DFT results

| formula | space group | system | functional | remark | result |
|---|---|---|---|---|---|
| tetragonal BaTiO3 | - | Ru atom occupying a Ba lattice site (Ru_Ba), dopant-favourable growth limit, (Δμ_Ru, Δμ_Ba) = (0, -5.08) eV with respect to the elements | r2SCAN with HSE06 band edges | the perfect host is probably unstable at 0 K; not checked against measurements | ΔEf(q = -1) with the Fermi energy at the VBM 5.70 eV; ΔEf(q = -2) with the Fermi energy at the VBM 8.89 eV; formation energy (EF = Eg/2) 1.81 eV |
| rhombohedral Sb2Te3 | R-3m | Zr atom occupying a Sb lattice site (Zr_Sb), dopant-favourable growth limit, (Δμ_Zr, Δμ_Sb) = (-2.74, 0) eV with respect to the elements | r2SCAN+rVV10 with HSE06 band edges | an unsure finite-size correction; not checked against measurements | ΔEf(q = +1) with the Fermi energy at the VBM 0.29 eV; formation energy (EF = Eg/2) 0.51 eV |
| aluminum antimonide AlSb | - | As atom occupying an Al lattice site (As_Al), dopant-favourable growth limit, (Δμ_As, Δμ_Al) = (-0.74, -0.48) eV with respect to the elements | r2SCAN+rVV10 with HSE06 band edges | not checked against measurements | ΔEf(q = +2) with the Fermi energy at the VBM 1.12 eV; ΔEf(q = +1) with the Fermi energy at the VBM 1.33 eV; ΔEf(q = 0) with the Fermi energy at the VBM 2.02 eV; ΔEf(q = -1) with the Fermi energy at the VBM 3.87 eV; ΔEf(q = -2) with the Fermi energy at the VBM 5.65 eV; formation energy (EF = Eg/2) 2.02 eV |
| indium nitride InN | - | Co atom occupying an In lattice site (Co_In), for atomic reservoirs at Δμ(Co) = -0.07 eV and Δμ(In) = 0 eV, zero being the pure element | r2SCAN with HSE06 band edges | an unsure finite-size correction; not checked against measurements | ΔEf(q = +2) with the Fermi energy at the VBM 0.86 eV; ΔEf(q = +1) with the Fermi energy at the VBM 1.11 eV; formation energy (EF = Eg/2) 1.45 eV |
| cubic Y2O3 | Ia-3 | Se on O's site, in the growth that favours it most, with chemical potentials relative to the elements of -4.2 eV for Se and -6.46 eV for O | r2SCAN with HSE06 band edges | an unsure finite-size correction; not checked against measurements | ΔEf(q = +6) with the Fermi energy at the VBM -4.26 eV; ΔEf(q = +5) with the Fermi energy at the VBM -3.43 eV; ΔEf(q = +4) with the Fermi energy at the VBM -3.12 eV; ΔEf(q = +3) with the Fermi energy at the VBM -1.33 eV |
| tetragonal perovskite PbTiO3 | - | Cl atom occupying an O lattice site (Cl_O), on the 1b site with 1 Ti neighbours at a mean 1.76 Å, with chemical potentials relative to the elements of 0 eV for Cl and 0 eV for O | r2SCAN with HSE06 band edges + a polaron self-interaction correction | not checked against measurements | ΔEf(q = 0) with the Fermi energy at the VBM 2.88 eV |
| bixbyite Sc2O3 | - | Cl in an interstitial position (Cl_i), at the chemical-potential limit giving the lowest formation energy, Δμ(Cl) = -1.2 eV (elemental reference) | r2SCAN with HSE06 band edges | a lower state may be missing; an unsure finite-size correction; not checked against measurements | ΔEf(q = +3) with the Fermi energy at the VBM 1.89 eV |
| zinc-blende BP | F-43m | Ga on B's site, in the growth that favours it most, with chemical potentials relative to the elements of -0.35 eV for Ga and -0.26 eV for B | r2SCAN with HSE06 band edges | not checked against measurements | ΔEf(q = 0) with the Fermi energy at the VBM 2.12 eV; formation energy (EF = Eg/2) 2.12 eV |
| ceria (CeO2) | Fm-3m | Ta atom occupying a Ce lattice site (Ta_Ce), dopant-favourable growth limit, (Δμ_Ta, Δμ_Ce) = (-3.22, -4.6) eV with respect to the elements | r2SCAN with HSE06 band edges | not checked against measurements | ΔEf(q = +1) with the Fermi energy at the VBM -1.82 eV; formation energy (EF = Eg/2) 0.00 eV |
| InAl7N8 | Cm | interstitial Na, an ordered alloy, with chemical potentials relative to the elements of -0.84 eV for Na | r2SCAN with HSE06 band edges + a hydrogenic model with r2SCAN's band mass | a lower state may be missing; not checked against measurements | ΔEf(q = 0) with the Fermi energy at the VBM 6.40 eV |
| hawleyite (CdS) | - | Zn atom occupying a Cd lattice site (Zn_Cd), dopant-favourable growth limit, (Δμ_Zn, Δμ_Cd) = (-1.97, -1.61) eV with respect to the elements | r2SCAN with HSE06 band edges | not checked against measurements | ΔEf(q = +2) with the Fermi energy at the VBM 0.65 eV; ΔEf(q = 0) with the Fermi energy at the VBM 0.13 eV; formation energy (EF = Eg/2) 0.13 eV |
| gallium nitride GaN | - | Li in an interstitial position (Li_i), at the chemical-potential limit giving the lowest formation energy, Δμ(Li) = -0.54 eV (elemental reference) | r2SCAN with HSE06 band edges + a hydrogenic model with r2SCAN's band mass | a lower state may be missing; not checked against measurements | ΔEf(q = 0) with the Fermi energy at the VBM 2.37 eV |